Calculated properties

Crystal, Symmetry, Theory, Formation energy [eV/atom]
CdTl₂SiTe₄, I-42m, r²SCAN+rVV10, -0.35
LaTlP₂S₆, P2₁/c, HSE, -0.96